ωB97M-V/SMD//B3LYP-D4 run on Si-O bond breaking by H2PO4⁻ in the water-solvated Si(CH3)(OH)2-OSi(OH)3 cluster model of a low-permittivity organosilicate, 3 further explicit waters, etchant at 1 mol/L, associative path (remark: this method missed its lab check) finished: G(reactant complex) − G(separated reactants) at 25 °C = -11.8 kJ mol⁻¹, activation free energy from the separated reactants to the first transition state (Si–O bond formation) at 25 °C = 49.7 kJ mol⁻¹, Gibbs free energy change for forming the intermediate adduct from the separated reactants at 25 °C = 49.2 kJ mol⁻¹, free energy of the second transition state (Si–O bond breaking and hydrogen transfer) with respect to the isolated reactants at 25 °C = 70.1 kJ mol⁻¹, Gibbs free energy of the product complex relative to the separated reactants at 25 °C = -0.9 kJ mol⁻¹
r2SCAN on PBEsol geometries run on Ni-Al compound Ni3Al (Pm-3m, No. 221), Al randomly substituted for Ni, 5.8 per 100 lattice sites, or 8% of the Ni sites, begun with parallel moments (remark: any ferromagnetism of this host is weak, and may not be real; this functional tends to overestimate metals' moments) finished: DOS at E_F = 0.53 states/(eV atom)
rev-vdW-DF2 run on reaction Ru(dmbd)(CO)3* → Ru(CH3C(CH)C(CH2)CH3)(CO)3* + H* on Ru(10-15) precovered with 5.9 O per nm², 1.69 nm² cell, dmbd: 2,3-dimethylbutadiene (remark: this method missed its lab check on clean surfaces' barriers; the search may have missed a lower arrangement of the layer; the clean surface was searched harder than the layer; it binds differently on the clean surface) finished: transition-state energy relative to that on the clean surface, both referenced to the gas phase = 2.27 eV
r2SCAN+rVV10 run on one B atom on free-standing monolayer h-BN with a 21.8° tilt boundary of pentagons and heptagons, with B-B bonds, the relaxed defect's two sides differ, and one is called the upper (remark: r2SCAN+rVV10 missed the one such barrier measured; bonds of the sheet break open; the top is no saddle, but the path's highest minimum; only between two bound sites, not for getting free; leaving the opening costs more; changing places with one of the sheet's atoms may be far easier) finished: activation energy for crossing the sheet downward from its landing site = 0.73 eV, E_b (from below, from the landing site) = 0.00 eV